Computed values

Calculations on tetragonal CuMn$_2$Ge (P4/mmm) (spins up-down-up-down) with PBEsol yield a mean distance to the nearest neighbour of 2.571 Å.

Calculations on Ge3S2Te4 (P3m1) (+1% biaxial strain in the (0001) plane, other dimensions held) with r2SCAN+rVV10 yield a mean distance to the nearest neighbour of 2.664 Å, a shortest distance from Ge to its first shell of neighbours of 2.507 Å and a longest distance from Ge to its first shell of neighbours of 2.783 Å.

With r2SCAN, we obtain for rhombohedral RhV$_3$Ti$_2$ (R$\bar{3}$m) (on the lattice of Hf2V3Rh) a mean distance to the nearest neighbour of 2.717 Å and a mean distance from the Ti site to its 16 nearest neighbours of 3.054 Å.

With r2SCAN, we obtain for orthorhombic FeWB$_2$ (Pnma) (+2% uniaxial strain along [001], other dimensions held) a mean distance to the nearest neighbour of 1.984 Å, a shortest distance from Fe to its first shell of neighbours of 2.028 Å and a longest distance from Fe to its first shell of neighbours of 2.088 Å.

With r2SCAN, we obtain for tetragonal PbPt$_5$P (P4/mmm) (+2.4% biaxial strain in the (110) plane, other dimensions held) a mean distance to the nearest neighbour of 2.560 Å, a shortest distance from P to its first shell of neighbours of 2.459 Å and a longest distance from P to its first shell of neighbours of 2.459 Å.

Calculations on rhombohedral Al$_2$B$_3$N$_3$As$_2$ (R3m) (on the lattice of Al2B3N3P2) with r2SCAN+rVV10 yield a mean distance to the nearest neighbour of 1.758 Å and a mean distance from the As site to its first shell of neighbours of 2.008 Å.

With PBEsol, we obtain for orthorhombic Li$_2$SiO$_3$ (Cmc2$_1$) (+3.6% uniaxial strain along [010], other dimensions held) a mean distance to the nearest neighbour of 1.737 Å, a shortest distance from O to its first shell of neighbours of 1.611 Å and a longest distance from O to its first shell of neighbours of 1.697 Å.

Calculations on cubic Co$_7$W (Fm$\bar{3}$m) (on the lattice of WCu7) with r2SCAN yield a mean distance to the nearest neighbour of 2.589 Å and a mean distance from the Co site to its 12 nearest neighbours of 2.589 Å.

With r2SCAN, we obtain for rhombohedral ZrMnSc$_2$O$_6$ (R3) (on the lattice of Sc2MnTiO6) a mean distance to the nearest neighbour of 2.024 Å and a mean distance from the Zr site to its 6 nearest neighbours of 2.090 Å.

Calculations on BaMg2LaMn (P4/mmm) with PBEsol (remark: doubtful) yield a mean distance to the nearest neighbour of 2.793 Å and a lattice constant c of 4.943 Å.

Calculations on monoclinic MoHf$_5$C$_4$N$_2$ (C2/m) (on the lattice of Hf5ZrC4N2) with r2SCAN yield a mean distance to the nearest neighbour of 2.268 Å and a mean distance from the Mo site to its 6 nearest neighbours of 2.309 Å.

With r2SCAN, we obtain for monoclinic Nb$_4$SrBaO$_{12}$ (P2/m) (+2.4% biaxial strain in the (100) plane, other dimensions held) a mean distance to the nearest neighbour of 2.001 Å, a shortest distance from Nb to its first shell of neighbours of 1.875 Å and a longest distance from Nb to its first shell of neighbours of 2.240 Å.